bare monoclinic ZrO2(-111), surface Zr atom (bonded to 6 O, and to Cl of the adsorbate; 1.3 Å below the adsorbate-free surface's top heavy atom; one of 2 alike) beside reacted SiH3Cl (split into SiH3 (on O) and Cl (on Zr)), coverage 0.75 per nm²
functional: HSE06 ΔSCF on r2SCAN+rVV10 geometries
remark: its lab check passed, but had no case like this; other products may be lower; less sure for a transition metal in a compound
ΔBE(Zr 3d5/2) vs. the substrate peak: 0.07 eV